Simulation summary

crystal  symmetry  method  result
K4Na2PAs  P-6m2  DFT (PBEsol)  calculated smallest direct gap 0.300 eV
Au5InF8  I-4m2  SevenNet-0 (machine-learned potential)  volume 15.2 Å³/atom